{"compound": "molybdenite (molybdenum disulfide)", "space_group": "P6₃/mmc, No. 194", "system": "defect pair of S-site O and a Mo monovacancy", "method": "HSE06", "remark": "shallow levels aren't counted", "most positive stable net charge [e]": 0, "lowest stable q [e]": -2}
{"compound": "ordered Mg₀.₇₅Zn₀.₂₅O (110) surface", "space_group": "P4/mmm, No. 123", "system": "Mg₃ZnO₄-terminated, with Mg₃ZnO₄ beneath", "method": "r²SCAN", "energy of the lowest unoccupied surface state below the CBM [eV]": 0.47, "isotropic surface stress f (tensile positive) [N/m]": 3.7}
{"compound": "Mg₃Si₆P₈", "space_group": "P4₃32, No. 212", "system": "H interstitial", "method": "r²SCAN with HSE06 band edges", "trap level Et − Ev (+/-) [eV]": 1.84, "trap depth Ec − Et (+/-) [eV]": 0.85}
{"compound": "Ba-Ca-Sn compound BaCaSn", "space_group": "Pnma, No. 62", "system": "(100) surface, Ba-terminated, with Ca beneath, from the bulk band edges", "method": "r²SCAN", "ionization potential (IP) [eV]": 2.1}
{"compound": "B₀.₃₆₇Al₀.₆₃₃N", "space_group": "P6₃mc, No. 186", "system": "randomly substituted solid solution", "method": "HSE06", "calculated Eg [eV]": 5.3}
{"compound": "AlVW₂O₈ (aluminum vanadium tungsten oxide)", "space_group": "P2/c, No. 13", "system": "(010) surface, terminated by 4 O, with AlV beneath, from the bulk band edges", "method": "r²SCAN+U", "ionization potential (IP) [eV]": 4.9}
{"compound": "La(CN₂)F (010) surface", "space_group": "Cmcm, No. 63", "system": "F-terminated, with La, 2 N and 2 C beneath", "method": "r²SCAN", "shift of the outer F atoms toward the vacuum, relative to the slab midplane [Å]": -0.28}
{"compound": "zinc-blende aluminum phosphide", "space_group": "F-43m, No. 216", "system": "Al-on-P antisite defect", "method": "HSE06", "remark": "further charges may be stable", "zero-phonon transition energy for hole capture by the q = 0 defect [eV]": 1.16, "reorganization energy for hole capture by the q = 0 defect [eV]": 0.37, "mean phonon energy of the q → q + 1 hole-capture transition with q = 0 [meV]": 36, "Huang–Rhys factor S (lower bound, hole capture, q = 0)": 10.3, "classical barrier ΔEb for non-radiative hole capture in the 0 charge state [eV]": 0.42, "luminescence peak if a centre of charge 0 captures a hole radiatively [eV]": 0.79}
{"compound": "Ca₄PdO₆ (calcium palladium oxide)", "space_group": "R-3c, No. 167", "system": "(10-11) surface, Ca-terminated, with O beneath, from the bulk band edges", "method": "HSE06", "electron affinity χ [eV]": 2.0}
{"compound": "InGa3As4", "space_group": "P-43m", "system": "O on As's site", "method": "r²SCAN+rVV10 with HSE06 band edges", "zero-phonon transition energy for hole capture by the q = -1 defect [eV]": 0.52, "reorganization energy for hole capture by the q = -1 defect [eV]": 0.47, "mean phonon energy of the q → q + 1 hole-capture transition with q = -1 [meV]": 18, "Huang–Rhys factor S (lower bound, hole capture, q = -1)": 26.1, "classical barrier ΔEb for non-radiative hole capture in the -1 charge state [eV]": 0.00}
{"compound": "ordered Sn₀.₇₅Ge₀.₂₅O₂", "space_group": "Immm, No. 71", "method": "r²SCAN with HSE06 band edges", "p-type Fermi-level pinning energy relative to the valence band maximum [eV]": 0.79, "depth of the n-type pinning level below EC [eV]": -2.13}
{"compound": "gamma-Sr₂GeSe₄", "system": "Se-on-Ge antisite defect", "method": "r²SCAN+rVV10 with HSE06 band edges", "ZPL of the conduction-band-to-defect transition (initial charge state +1) [eV]": 1.80, "lattice reorganization energy λ (e⁻ capture, initial q = +1) [eV]": 0.49, "mean phonon energy of the q → q − 1 electron-capture transition with q = +1 [meV]": 16, "S (Huang–Rhys, lower bound) for e⁻ capture at q = +1": 31.1, "classical electron capture barrier for charge state +1 [eV]": 0.88, "free-to-bound emission peak (radiative electron capture, initial q = +1) [eV]": 1.31}